DFT results

| Compound | Symmetry | System | Theory | Result |
|---|---|---|---|---|
| HgFeC4N4S4 | No. 82 | neutral C_N center, 28-atom cell | OFR2 | electronic DOS in a window of about ±0.4 eV centered on the Fermi energy 0.182 states/eV per atom; spin polarisation near the Fermi level -96.38 %; net μ_spin per cell 8.999 Bohr magnetons; largest atomic spin magnetic moment 3.513 Bohr magnetons |
| Ti2PdZn | I4/mmm | (100) surface, 5.8 Å film | mBEEF | electronic DOS in a window of about ±0.2 eV centered on the Fermi energy 1.247 states/eV per atom |